Computed values

r²SCAN, for the best-conducting or the mean polarisation gives ZrNi4Zn (F-43m) (remark: above a zero of ε1 at 0.30 eV that is too damped to count) a lowest plasmon energy for the most conductive or the average polarisation of 14.90 eV.
r²SCAN, for the best-conducting or the mean polarisation gives CNTi₂ (Imma) (remark: above a zero of ε1 at 1.79 eV that is too damped to count) a lowest plasmon energy for the most conductive or the average polarisation of 12.32 eV.
r²SCAN+rVV10, for the best-conducting or the mean polarisation gives As₃In₄Te (I4̄2m) a lowest plasmon energy for the most conductive or the average polarisation of 1.23 eV.
r²SCAN, for the best-conducting or the mean polarisation predicts that Al₃Ho₂Si₂ (C2/m) (remark: above a zero of ε1 at 0.94 eV that is too damped to count) has a lowest plasmon energy for the most conductive or the average polarisation of 15.80 eV.
r²SCAN+rVV10, for the best-conducting or the mean polarisation gives SbSc₅Te₅ (C2/m) (remark: above a zero of ε1 at 0.98 eV that is too damped to count) a lowest plasmon energy for the most conductive or the average polarisation of 16.48 eV.
r²SCAN, for the best-conducting or the mean polarisation predicts that S₂Sc₃Se (Immm) has a lowest plasmon energy for the most conductive or the average polarisation of 2.71 eV.
r²SCAN, for the best-conducting or the mean polarisation gives Ni₃Si₆U₂ (Cmmm) (remark: above a zero of ε1 at 0.23 eV that is too damped to count) a lowest plasmon energy for the most conductive or the average polarisation of 17.64 eV.
r²SCAN+rVV10, for the best-conducting or the mean polarisation gives Cu9S5 (R-3m) a lowest plasmon energy for the most conductive or the average polarisation of 1.07 eV.